{"compound": "Pb2ZrTiO6", "space_group": "R3m", "system": "Ru on Ti's site", "method": "r2SCAN with HSE06 band edges", "remark": "less sure for a partly filled d or f shell; the host's gap is unsure", "transition level ε(+1/0) measured from the VBM [eV]": 1.85, "transition level ε(+1/0) measured down from the CBM [eV]": 2.03, "transition level ε(0/−1) measured from the VBM [eV]": 2.28, "transition level ε(0/−1) measured down from the CBM [eV]": 1.60, "transition level ε(−1/−2) measured from the VBM [eV]": 2.76, "transition level ε(−1/−2) measured down from the CBM [eV]": 1.12}
{"compound": "gas-phase oxidative addition of NH3 to MoI4 to form MoH(NH2)I4", "method": "ωB97X-D3(BJ)", "ΔS‡(298 K, 1 bar) from separated reactants on the triplet surface [J/(mol K)]": -141.2, "ΔE_ZPE (triplet TS minus separated reactants) [kJ mol⁻¹]": -6.8}
{"compound": "aqueous-phase scission of the silicon–oxygen bond in Si(OSiH3)2F-OSiH3 (a molecular model for SiO2) by NH3", "system": "1 M etchant, 3 more waters treated explicitly, associative channel, distinct from the lowest-lying path found", "method": "ωB97M-V/C-PCM//B3LYP-D4", "remark": "this method missed its lab check; the vibrations don't confirm a saddle", "effective activation Gibbs energy at 25 °C (maximum rise above the lowest preceding minimum, reactants included) [kJ mol⁻¹]": 88.3}
{"compound": "amorphous In-Ga-Zn oxide (In:Ga:Zn = 2:1:1)", "system": "O atom (bonded to 1 In and 2 Ga; 3.00 Å from the defect) at interstitial H (charge -1; as a hydroxyl; nearest metals Ga at 2.5 Å, Ga at 2.6 Å, In at 2.8 Å, Ga at 3.1 Å and Ga at 3.1 Å)", "method": "r²SCAN", "remark": "such values missed their lab check; a learned potential made the glass; it may ionize in a larger cell; metals trap two of the electrons, and in HSE06 such forms are almost never as stable as charge +1; includes a lasting rearrangement of the glass", "NQCC C_Q for ¹⁷O [MHz]": 4.40, "asymmetry parameter η of the electric field gradient tensor": 0.43}
{"compound": "Mo–Ir pair (neutral atoms, isolated)", "system": "lowest state found, classical two-body scattering using the repulsive portion of V(R), COM collision energy", "method": "scalar-relativistic MP2", "remark": "not checked against measurements; far from CCSD(T), as second order isn't enough", "diffusion cross section at 100 eV [Å²]": 4.78, "diffusion cross section at 300 eV [Å²]": 3.29, "diffusion cross section at 1000 eV [Å²]": 1.97, "diffusion cross section at 3000 eV [Å²]": 1.11}
{"compound": "AlN in the flat-layer P6_3/mmc-type hexagonal structure (planarity imposed), 33.3% of cation sites occupied by Er", "system": "zero stress, one Al32Er16N48 special quasirandom structure (SQS)", "method": "r²SCAN", "remark": "not checked against measurements", "energy difference from the wurtzite phase, E − E_wurtzite [meV per formula unit]": 209.7}
{"compound": "fluorine interstitial defect in amorphous In-Ga-Zn oxide of metal composition In:Ga:Zn = 1:1:2", "system": "fluoride site in the -1 state, F–cation distances 2.03 Å (Zn), 2.14 Å (Zn), 2.20 Å (In), EF at the CB edge, w.r.t. ½F2", "method": "r²SCAN", "remark": "a learned potential made the glass; not checked against measurements; one site in one model", "energy required to form the defect in charge state -1 [eV]": -3.74}
{"compound": "perovskite compound BaTiO3", "system": "commensurate (001) film on SrVO3, space group P4mm, indexed on the pseudocubic cell with a ≤ b", "method": "PBEsol", "remark": "the same calculation in r2SCAN+rVV10 missed its lab check; the cell is polar, so this may be a frozen ferroelectric's response; r2SCAN+rVV10 missed a lab check of how strain shifts anatase's soft mode", "frequency of the a-polarised soft phonon [cm-1]": 176, "soft-mode frequency along the b axis [cm-1]": 176, "soft TO mode frequency for E ∥ c [cm-1]": 158, "soft-mode fraction of the ionic dielectric constant along a": 0.11, "soft-mode fraction of the ionic dielectric constant along b": 0.11, "fractional soft-mode contribution to ε_ion along c": 0.65}
{"compound": "bare TiN(100)", "system": "reaction Ru(C6H6)(chd) → Ru(chd)* + C6H6* (Ru(C6H6)(chd) = (benzene)(1,3-cyclohexadiene)ruthenium) at a full inhibitor layer of acetic acid (bound by AcOH → C2H3O2* + ½ H2; 5.6 per nm²), less one molecule per cell,, 1.78 nm² cell, gas at 10 Pa", "method": "transition-state theory on rev-vdW-DF2//r2SCAN+rVV10", "remark": "not checked against measurements; from a constrained structure, not a true saddle; its electronic state is in doubt; with estimated vibrations", "Arrhenius Ea of the reaction from the adsorbed state at 250 °C [eV]": 0.79, "log10 k_fwd (k_fwd in s⁻¹, adsorbed reactant) at 250 °C": 5.4, "base-10 logarithm of the reverse rate coefficient in s⁻¹ at 250 °C": 6.1, "log10(r_fwd / s⁻¹) per site at 250 °C, reverse reaction neglected": -0.9}
{"compound": "MoP", "space_group": "No. 187", "system": "migration of the hydrogen interstitial, tunneling neglected, along the fastest direction [001]", "method": "r2SCAN+rVV10 + harmonic transition-state theory on rescaled r2SCAN geometries and vibrations", "remark": "not checked against measurements", "log10 diffusivity (m²/s, T = 100 °C)": -24.5, "log10 diffusivity (m²/s, T = 400 °C)": -16.2, "log10 diffusivity (m²/s, T = 800 °C)": -12.3, "diffusion Ea (local Arrhenius slope, 400 °C) [eV]": 1.40, "log₁₀[D₀/(m² s⁻¹)] at 400 °C": -5.7}
{"compound": "gaseous SiH(NHtBu)", "system": "name: (tert-butylamido)hydridosilicon", "method": "binary-encounter-Bethe (BEB) theory on Hartree-Fock orbitals with an ωB97M-V threshold", "remark": "not checked against measurements", "ionization rate constant Kiz for Maxwellian electrons at Te = 2 eV [m³/s]": 6.6e-16, "ionization rate constant Kiz for Maxwellian electrons at Te = 3 eV [m³/s]": 4.3e-15, "ionization rate constant Kiz for Maxwellian electrons at Te = 5 eV [m³/s]": 2.5e-14, "ionization rate constant Kiz for Maxwellian electrons at Te = 10 eV [m³/s]": 1.2e-13}
{"compound": "α-In2Se3-type monolayer of In2Se3 in its polar form", "system": "the polar form is taken with its fourfold metal below and sixfold above, in an applied vertical field D/ε0, positive upward, atoms held fixed", "method": "HSE06 on r2SCAN+rVV10 geometries", "remark": "not checked against measurements", "computed energy band gap for an external field strength of -2 V/nm [eV]": 1.640, "computed energy band gap for an external field strength of 0 V/nm [eV]": 1.560, "computed energy band gap for an external field strength of 2 V/nm [eV]": 1.477}
{"compound": "surface-bound CH3C(CH2)CH3 on silicon-terminated Mo3Si(110)", "method": "optB88-vdW//rev-vdW-DF2", "remark": "the same calculation in rev-vdW-DF2 missed its lab check on binding energies", "ΔG of adsorption at 200 °C and a pressure of 10 Pa, harmonic adsorbate model [eV]": 0.55, "ΔG of adsorption at 300 °C and a pressure of 10 Pa, harmonic adsorbate model [eV]": 0.78, "ΔG of adsorption at 400 °C and a pressure of 10 Pa, harmonic adsorbate model [eV]": 1.02}
{"compound": "(41-54) twin boundary in hcp Ru", "method": "r²SCAN", "largest interstitial void radius, measured to the nearest nucleus [Å]": 2.13}
{"compound": "RuCpEt(CO)2 adsorbed on bare W(110)", "system": "0.88 intact molecules per nm²", "method": "r2SCAN+rVV10", "largest-magnitude change in C-H bond length on adsorption (signed) [Å]": 0.092}
{"compound": "Al at the fcc Cu Σ7 (321)[-111] symmetric tilt GB", "system": "1 solute atom per 0.96 nm²", "method": "RPBE", "remark": "only its sign in r2SCAN was checked against measurements", "Rice-Wang ΔW_sep per solute, most favorable free-surface site on either side of the fracture (< 0 embrittling) [eV]": 0.08}
{"compound": "beta-Ga2O3", "space_group": "No. 12", "system": "Ti_i, at the chemical-potential limit giving the lowest formation energy, Δμ(Ti) = -3.27 eV (elemental reference)", "method": "r2SCAN with HSE06 band edges + a hydrogenic model with r2SCAN's band mass", "remark": "a lower state may be missing; not checked against measurements", "E_f(q = +1, EF = E_VBM) [eV]": 1.96, "E_f(q = 0, EF = E_VBM) [eV]": 6.13}
{"compound": "Ag in place of one Si atom 4.4 Å below the Si-terminated tetragonal MoSi2(112) surface", "method": "rev-vdW-DF2", "z(Ag) − z(top atoms of clean surface) [Å]": -4.29, "off-centre displacement of the silver atom [Å]": 0.09, "closest silver–silicon contact distance [Å]": 2.59, "closest silver–molybdenum contact distance [Å]": 2.71, "Ag Bader charge [e]": -0.41, "largest atomic displacement in the host lattice [Å]": 0.17}
{"compound": "bare, unpassivated (001) surface of the monoclinic polymorph of HfO2", "system": "O atom (in ClMoO2; bonded to Mo, and to Hf of the surface) of reacted MoO2Cl2 (split into ClMoO2 (on Hf and O) and Cl (on Hf)), coverage 0.95 × 10¹⁴ cm⁻²", "method": "r2SCAN ΔSCF on r2SCAN+rVV10 geometries", "remark": "not checked against measurements; the surface is metastable, as it has a lower form; other products may be lower", "O 1s core-electron binding energy shift (ΔCEBE) relative to O bound to Mo in an isolated MoO2Cl2 molecule [eV]": -2.12, "initial-state contribution to the O 1s core-level shift relative to O bonded to Mo in gas-phase MoO2Cl2 [eV]": -0.87, "O 1s BE shift due to final-state effects, referenced to O bound to Mo in MoO2Cl2 vapor [eV]": -1.25}
{"compound": "product complex of the gas-phase protolysis Ru(C2H5)Cp(CO)2 + HI → Ru(C2H5)I(CO)2 + CpH", "system": "multiplicity: singlet", "method": "ωB97X-D3(BJ)", "scissile Ru–C bond distance [Å]": 2.41, "Ru–C Mayer BO (bond cleaved in the reaction)": 0.79, "scissile H–I bond distance [Å]": 4.31, "H–I Mayer BO (bond cleaved in the reaction)": 0.00, "r_Ru–I (bond formed during the reaction) [Å]": 2.70, "Ru-I Mayer bond order (bond formed by the reaction)": 0.82}
{"compound": "m-ZrO2 (space group P21/c) with substitutional Gd at 6.25% and Sc at 6.25% of cation sites plus charge-compensating vacancies at 3.12% of O sites", "system": "zero stress, one Zr28Gd2Sc2O62 special quasirandom structure (SQS)", "method": "LDA", "mean static k value at fixed strain": 19.0, "smallest eigenvalue of the static εr tensor at zero strain change": 16.5, "intermediate principal low-frequency dielectric constant at constant strain, ionic plus electronic": 19.3, "largest principal static εr at constant strain": 21.2}
{"compound": "fcc Ir Σ11 (113)[1-10] symmetric tilt grain boundary containing Si solute", "system": "most energetically favourable site, 1 impurity atom per 0.86 nm²", "method": "r²SCAN", "r_min(Si–Ir) measured from the solute [Å]": 2.44, "net atomic charge of the Si solute (Bader) [e]": 1.14, "silicon solute atomic volume from Voronoi analysis [Å^3]": 14.1}
{"compound": "pristine RuAl(110)", "system": "recoil ejection of Al from the surface, kick along the outward normal to the Al atom, which has 6 Al-Ru and 4 Al-Al bonds to the surface and lies 0.01 Å below the highest atom, 1.00 nm² cell at 0 K, one trajectory after a recoil of 7.821 eV", "method": "r2SCAN molecular dynamics", "spin moment inside the atomic spheres of the aluminum at 7.29 fs [μB]": 0.00, "spin moment inside the atomic spheres of the aluminum at 15 fs [μB]": 0.00, "spin moment inside the atomic spheres of the aluminum at 22 fs [μB]": 0.00, "spin moment inside the atomic spheres of the aluminum at 31.51 fs [μB]": 0.00, "spin moment inside the atomic spheres of the aluminum at 42.53 fs [μB]": 0.00, "spin moment inside the atomic spheres of the aluminum at 52.99 fs [μB]": 0.00}
{"compound": "gaseous CF2CHO", "method": "ωB97M-V//ωB97X-D3(BJ)", "remark": "not checked against measurements", "adiabatic ionization energy [eV]": 9.16}
{"compound": "RhH(PF3)* → Rh(PF3)* + H* on Al/Rh-terminated RhAl(110)", "method": "RPBE//rev-vdW-DF2", "remark": "this method puts whole depositions too far uphill", "surface reaction energy ΔE, each adsorbate in its own cell [eV]": 0.20}
{"compound": "clean a-InGaZnO4 slab", "system": "N atom (bonded to 2 C and Si, and to In of the surface) of intact adsorbed SiH3(NiPr2), coverage 0.86 × 10¹⁴ cm⁻²", "method": "PBEsol ΔSCF on r2SCAN+rVV10 geometries", "remark": "not checked against measurements; one small patch, and a learned potential made the glass; partly dissociated, with a bond stretched by over 18%; at best metastable, as a reacted form is lower; a bond of the surface opens", "N 1s photoelectron binding-energy shift ΔEb, taking N bonded to 2 C and Si in gaseous SiH3(NiPr2) as zero [eV]": 0.94}
{"compound": "bare Mo(110)", "system": "reaction GaMe3 → GaMe2* + Me* (GaMe3 = trimethylgallium) at a full inhibitor layer of aniline (bound by aniline → C6H6N* + ½ H2; 2.6 per nm²), less one molecule per cell,, 1.54 nm² cell, gas at 10 Pa", "method": "transition-state theory on rev-vdW-DF2//r2SCAN+rVV10", "remark": "not checked against measurements; from a constrained structure, not a true saddle; the product can fall back, so it assumes a further step that takes 1 s; with estimated vibrations", "log10 of the net turnover frequency in s⁻¹ at 150 °C, neglecting competing reactions": 4.3, "log10 of the net turnover frequency in s⁻¹ at 250 °C, neglecting competing reactions": 4.1, "log10 of the net turnover frequency in s⁻¹ at 350 °C, neglecting competing reactions": 2.8}
{"compound": "gas-phase reaction e + W(CO)4(NH3) → NH3⁺ + W(CO)4 + 2e", "method": "r2SCAN-D4//ωB97X-D3(BJ)", "remark": "not checked against measurements", "thermodynamic threshold energy at 0 K [eV]": 11.49}
{"compound": "V2P", "space_group": "No. 62", "method": "rev-vdW-DF2", "minimum P-P distance [Å]": 3.255, "shortest phosphorus-vanadium distance [Å]": 2.323, "minimum V-V distance [Å]": 2.520}
{"compound": "OH-terminated amorphous SiO2 (4.1 OH nm⁻²)", "system": "reaction O-H* + MoCl5 → O-MoCl4* + HCl at a full inhibitor layer of pivalic acid (bound by tBuCOOH + OH* → C5H9O2* + H2O; 2.8 per nm²), slab cell with a surface area of 1.45 nm²", "method": "r2SCAN+rVV10", "remark": "not checked against measurements; one patch of a glass that a learned potential made; the slab has a lower form", "apparent activation energy relative to the separated reactants [eV]": 0.96, "barrier height measured from the adsorbed state [eV]": 1.88, "change in transition-state energy on inhibition, inhibited minus uninhibited, most favourable site on each surface [eV]": 1.37, "energy of the adsorbed products relative to the separated reactants [eV]": -0.58, "reaction energy between isolated reactants and isolated products [eV]": -0.30}
{"compound": "Cl overlayer of adatoms on Si-terminated NiSi2(111)", "system": "lateral cell area: 1.15 nm²", "method": "RPBE//rev-vdW-DF2", "remark": "not checked against measurements; the surface itself rearranges", "average formation energy per adsorbate at a coverage of 8.7 nm⁻², relative to gas-phase Cl2 [eV]": -1.51, "average formation energy per adsorbate at a coverage of 9.5 nm⁻², relative to gas-phase Cl2 [eV]": -1.38, "average formation energy per adsorbate at a coverage of 11.3 nm⁻², relative to gas-phase Cl2 [eV]": -1.18}
{"compound": "Y-doped wurtzite AlN with Y on 16.7% of cation sites", "system": "film orientation (0001), biaxial strain +3%, one Al40Y8N48 SQS, switching path: uniform, via layered hexagonal", "method": "r2SCAN+rVV10", "remark": "this method missed its lab check; real films switch at far lower fields", "ideal coercive field from the steepest point of the switching energy profile, forward [MV/cm]": 22.1, "intrinsic switching field from the maximum slope of the energy path, backward [MV/cm]": 22.0}